Calculated properties

When Cs2PdSeTe [Pmc21, No. 26] is calculated with r2SCAN meta-GGA, the Debye temperature derived from elastic moduli is 117.4 K.
When CTa2 [Pnma, No. 62] is calculated with r2SCAN meta-GGA, the Debye temperature derived from elastic moduli is 450.6 K.
We ran PET-OMAD-S+D3(BJ) (machine-learned potential) on CdHg5Se6 [P31m, No. 157] and found that its Debye temperature derived from elastic moduli is 129.8 K.
We ran PET-OMat-S (machine-learned potential) on ErNi6Si4Y [P6/mmm, No. 191] (remark: not the ground state) and found that its Debye temperature derived from elastic moduli is 448.6 K.
We ran DFT (PBEsol) on ordered PbS0.6Te0.4 [R-3m, No. 166] and found that its Debye temperature derived from elastic moduli is 208.4 K.
When Ni3Si4Ti2 [Cmce, No. 64] is calculated with DFT (PBEsol), the Debye temperature derived from elastic moduli is 545.5 K.
When CdGe2Na6 [C2/m, No. 12] is calculated with DFT (PBEsol), the Debye temperature derived from elastic moduli is 197.4 K.
When La2N2Pt [Fmmm, No. 69] is calculated with r2SCAN meta-GGA, the Debye temperature derived from elastic moduli is 314.7 K.